BiSb₅Te₅Se in P3m1, no. 156 / PBE+D3(BJ) / mixing enthalpy with respect to P3m1 Bi₆Te₅Se and P3m1 Sb₆Te₅Se 14.25 meV atom⁻¹